DFT results

compound & case & method & remark & result \\
\hline
gaseous Mo(CO)2(PH3)⁺ & doublet, cation of: dicarbonyl(phosphine)molybdenum & ωB97X-D3(BJ) & a ground state's spin is unsure & centre-to-ligand Mo–C distance 1.945 angstrom; d(Mo–P) 2.400 angstrom; C–Mo–C angle 80 deg; ∠C–Mo–P 88 deg \\
the gas-phase ligand exchange MoF5 + Zn(C2H5)2 → Mo(C2H5)F4 + Zn(C2H5)F & - & ωB97X-D3(BJ) & - & length of the newly formed Mo–C bond in the first product 2.06 angstrom; first-product Mayer bond order for the newly created Mo–C bond 1.12; q_Mo (Hirshfeld, product 1) 0.94 e; interatomic distance R(Zn-F) of the newly created bond in the second product 1.76 angstrom; Mayer bond order (MBO) of the newly formed Zn–F bond in the second product 0.79; q_Hirshfeld(Zn) in product 2 0.56 e \\